DFT results

Calculations on antipolar orthorhombic (Pbca) HfO2 with Sr on 3.12% of the cation sites and compensating vacancies on 1.56% of the O sites (clamped to the polar phase's (001) plane at -2% biaxial strain, in its own lowest orientation, one quasi-random Hf31SrO63 cell) with PBEsol (remark: not checked against measurements) yield an energy difference from the polar Pca2_1 film, E − E_film(Pca2_1) of -46.0 meV per formula unit.